DFT results

Crystal & Space group & Functional & Result \\
\hline
ZnSnAsP & Cc & DFT (r2SCAN) & mean distance from As to its 4 nearest neighbours 2.541 Å; mean distance from P to its 4 nearest neighbours 2.455 Å \\
monoclinic In$_2$Ga$_3$AlSb$_4$As$_2$ & Cm, monoclinic & DFT-PBEsol & mean distance from As to its 4 nearest neighbours 2.545 Å; mean distance from Sb to its 4 nearest neighbours 2.701 Å \\
Al2AsP & Cm & DFT-PBEsol & mean distance from As to its 4 nearest neighbours 2.442 Å; mean distance from P to its 4 nearest neighbours 2.386 Å \\
monoclinic Ga$_2$AlAs$_3$ & Cm, monoclinic & DFT-PBEsol & mean distance from As to its 4 nearest neighbours 2.455 Å \\
monoclinic AlGaAsSb & Pm, monoclinic & DFT-PBE & mean distance from As to its 4 nearest neighbours 2.542 Å \\
Ga4Al2P3Sb2As & Cm & DFT-PBE & mean distance from As to its 4 nearest neighbours 2.482 Å; mean distance from Sb to its 4 nearest neighbours 2.635 Å \\
monoclinic Rb$_2$Cd$_8$AsP$_5$ & P2/m, monoclinic & DFT-PBE & mean distance from As to its 4 nearest neighbours 2.840 Å; mean distance from P to its 4 nearest neighbours 2.637 Å \\
monoclinic Al$_3$PAs$_2$ & Cm, monoclinic & DFT (r2SCAN) & mean distance from As to its 4 nearest neighbours 2.449 Å \\
monoclinic InGa$_4$Al$_3$Sb$_6$As$_2$ & Pm, monoclinic & DFT-PBEsol & mean distance from As to its 4 nearest neighbours 2.521 Å; mean distance from Sb to its 4 nearest neighbours 2.664 Å \\
orthorhombic Ga$_2$Al$_2$Bi$_3$As & Fmm2, orthorhombic & DFT-PBEsol & mean distance from As to its 4 nearest neighbours 2.500 Å \\
monoclinic In$_2$Ga$_2$AlAs$_5$ & Cm, monoclinic & DFT-PBEsol & mean distance from As to its 4 nearest neighbours 2.528 Å \\
monoclinic Al$_3$AsP$_2$O$_{12}$ & C2, monoclinic & DFT-PBEsol & mean distance from As to its 4 nearest neighbours 1.706 Å; mean distance from P to its 4 nearest neighbours 1.538 Å \\
monoclinic In$_4$Ga$_2$As$_3$Sb$_3$ & C2, monoclinic & DFT-PBEsol & mean distance from As to its 4 nearest neighbours 2.595 Å \\